DFT results

crystal & symmetry & functional & total magnetic moment per atom [μB per atom] \\
\hline
hexagonal MgNi$_{3}$ & P6$_{3}$/mmc & r2SCAN & 0.36 \\